Computed values

low-density a-InGaZnO<sub>4</sub> model with ρ = 5.24 g·cm⁻³, In atom (neighbours O at 2.13, 2.15, 2.15, 2.21 and 2.37 Å; nearest metal Ga at 3.00 Å; 5.47 Å from the defect) at an O vacancy holding one H (charge 0; as H on metal; the missing O was bonded to 2 Ga and 1 Zn; nearest metals Ga at 1.7 Å, Ga at 1.8 Å, Zn at 3.1 Å, Zn at 3.4 Å and In at 3.8 Å) by HSE06 on r²SCAN geometries (remark: not checked against measurements; a learned potential made the glass; this method's Ga and In couplings were 30 to 70% too small in two measured radicals; the isotropic part lacks core polarization; this form is never the stable one in HSE06) -> A<sub>iso</sub>(¹¹⁵In) 26.2 MHz, ¹¹⁵In A-tensor principal value (smallest by absolute value) 25.9 MHz, intermediate-magnitude principal value of the ¹¹⁵In hyperfine tensor 26.0 MHz, largest-magnitude eigenvalue of the In-115 hyperfine matrix 26.6 MHz